DFT results

Q: What does r2SCAN + SOC give for GaAlS3 (C2/m)?
A: The spin-splitting energy ΔE (VB) is 0.00 meV, the linear-in-k valence-band spin-splitting parameter is 0.00 eV Å, the spin splitting of the conduction band is 0.00 meV and the spin-splitting parameter α of the conduction band is 0.00 eV Å.

Q: What does DFT (r2SCAN) give for Na2PdH6 (Fm-3m)?
A: The energy separation between the two highest valence bands is 0.00 eV.

Task: estimate the r2SCAN+rVV10 shifted to the HSE06 gap result for Rb2Ca2US6 (C2/m).
Answer: computed absorption onset relative to the band gap 0.40 eV, direct-transition absorption onset at α = 10 × 10⁴ cm⁻¹ 3.01 eV, coefficient of direct absorption for 589 nm light 0.00 per μm and photovoltaic efficiency limit of a 0.5 μm film from direct optical transitions 7.2 %

Q: What does DFT (r2SCAN) give for SrPd3Si (P4/nmm)?
A: The interband imaginary permittivity ε″ at 0.5 eV is 44, the interband imaginary permittivity ε″ at 0.75 eV is 40, the interband imaginary permittivity ε″ at 1 eV is 25, the interband imaginary permittivity ε″ at 1.25 eV is 25, the interband imaginary permittivity ε″ at 1.5 eV is 25 and the interband imaginary permittivity ε″ at 2 eV is 20.

Task: estimate the DFT (r2SCAN) result for Hf4N3S (P63/mmc).
Answer: plasma frequency ωp 4.49 eV, root-mean-square Fermi velocity 5.36 ×10⁵ m/s, ρ·λ 13.9 ×10⁻¹⁶ Ω m², minimum plasma frequency 3.47 eV, largest principal plasma frequency 4.92 eV and resistivity × MFP along the best axis 11.7 ×10⁻¹⁶ Ω m²

Q: What does r2SCAN+U give for SrPb2PuO6 (C2/m)?
A: The electron occupation of the 5f subshell per plutonium atom is 4.7, the occupied Pu 5f band center relative to the valence band maximum is -1.87 eV, the electron occupation of the 2p subshell per oxygen atom is 4.7 and the occupied O 2p band center relative to the valence band maximum is -2.29 eV.

Task: estimate the hybrid DFT (HSE06) result for Rb5IO6 (C2/m).
Answer: computed Eg (direct) 3.21 eV, computed band gap with SOC 3.20 eV and computed minimum vertical band gap in the presence of SOC 3.21 eV

Q: What does DFT (r2SCAN) give for K3Cr4O12(PO4) (Cc)?
A: The electric field gradient (EFG) Vzz at phosphorus nuclei is 0.21 ×10²¹ V/m² and the electric field gradient asymmetry η at the phosphorus nucleus is 0.34.

Task: estimate the r2SCAN+rVV10 result for C19H18O3 (P-1).
Answer: C–H nearest-neighbor distance 1.08 Å, C–O nearest-neighbor distance 1.22 Å and NN C–C separation 1.29 Å

Q: What does r2SCAN+rVV10 give for Cs3RhCl6 (C2/m)?
A: The elastic stiffness constant C46 is -3.4 GPa.

Q: What does DFT (r2SCAN) give for TaNb3In (C2/m)?
A: The 450 nm reflectance is 53 %, the 550 nm reflectance is 58 %, the 633 nm reflectance is 59 % and the 650 nm reflectance is 60 %.

Q: What does DFT (r2SCAN) give for VZn6 (Fm-3m)?
A: The unscreened intraband plasma energy is 4.84 eV, the position of the lowest plasmon resonance is 12.95 eV, the solar energy absorption of an opaque layer is 45 %, the T_vis of a 10 nm film is 32 % and the mean interband ε″ (800–2500 nm) is 26.